DFT results

AuAgCl6 [P312], at 1 GPa; HSE06 hybrid DFT; cell parameter a 6.147 Å; c lattice constant 5.841 Å; mass density 4.496 g/cm³; mean nearest-neighbour (NN) spacing 2.377 Å; shortest Ag nearest-neighbour distance 2.682 Å; maximum distance from Ag to its first-shell neighbors 2.682 Å
Al5NPAs3 [No. 160], at 3 GPa; HSE06 hybrid DFT; cell parameter a 3.770 Å; c lattice constant 46.46 Å; mass density 3.525 g/cm³; mean nearest-neighbour (NN) spacing 2.243 Å; shortest As nearest-neighbour distance 2.364 Å; maximum distance from As to its first-shell neighbors 2.416 Å